Simulation summary

| Crystal | Space group | System | Method | Cell volume per atom [Å3/atom] |
|---|---|---|---|---|
| InAl3As4 | P-43m, cubic | - | r²SCAN | 24.1 |
| Cu3AsP | P-3m1, trigonal | - | r²SCAN+rVV10 | 14.9 |
| CoGa2 | P4/mmm, tetragonal | - | r²SCAN | 14.6 |
| MoMn4OsZn2C | Pmmm, orthorhombic | - | r²SCAN | 13.1 |
| Y2Si | I4/mcm, tetragonal | - | r²SCAN | 25.5 |
| BaCuGaP2 | Cccm | - | r²SCAN | 20.6 |
| Sr2NbN3 | C2/c, monoclinic | spin polarization neglected | r²SCAN | 17.7 |
| CdSnBr6 | R-3 | - | r²SCAN | 30.1 |